{"formula": "Hg2GeTe4", "sg": "I-42m", "xc": "DFT (r2SCAN)", "lowest zone-center optical phonon frequency (negative if imaginary) [cm⁻¹]": 33.11}
{"formula": "Ag2HfBr5Cl", "sg": "Cm", "xc": "r²SCAN+rVV10", "alloy formation enthalpy from the P-31m parent compounds Ag2HfCl6 and Ag2HfBr6 [meV per atom]": -0.366}
{"formula": "Cs2K2TiTe4", "sg": "C222", "xc": "DFT-PBEsol", "formation energy [eV per atom]": -0.89}
{"formula": "FrAuS", "sg": "Cmcm", "xc": "hybrid DFT (HSE06)", "theoretical direct gap Eg,dir [eV]": 2.283}
{"formula": "V4Cr", "sg": "R-3m", "xc": "mTASK", "theoretical bandgap energy [eV]": 0.00}
{"formula": "AlGa2Ge", "sg": "P4/mmm", "xc": "DFT-PBEsol", "ρ0λ along c [10⁻¹⁶ Ω m²]": 5.789}
{"formula": "PdCuNiSn2", "sg": "P3m1", "xc": "DFT-PBEsol", "remark": "without LO-TO splitting", "highest phonon wavenumber at q = 0 (without LO–TO splitting) [cm⁻¹]": 229}
{"formula": "SrPtGa2", "sg": "R-3m", "xc": "PET-OMat-S (machine-learned potential)", "lowest zone-center optical phonon frequency (negative if imaginary) [cm⁻¹]": 56.03}
{"formula": "Mn2VO4", "sg": "C2/m", "case": "on the lattice of Zn2VO4", "xc": "DFT-PBEsol", "remark": "without LO-TO splitting", "highest phonon wavenumber at q = 0 (without LO–TO splitting) [cm⁻¹]": 680}
{"formula": "SrLaAgSSe2", "sg": "Cmcm", "xc": "PET-OMAD-S (machine-learned potential)", "lowest zone-center optical phonon frequency (negative if imaginary) [cm⁻¹]": 45.13}
{"formula": "MoW2Ru9", "sg": "P-3m1", "xc": "DFT-PBEsol", "lowest zone-center optical phonon frequency (negative if imaginary) [cm⁻¹]": 99.62}
{"formula": "CsGeF3", "sg": "P2_1/m", "xc": "DFT-PBEsol", "average volume per atom [A^3/atom]": 22.4}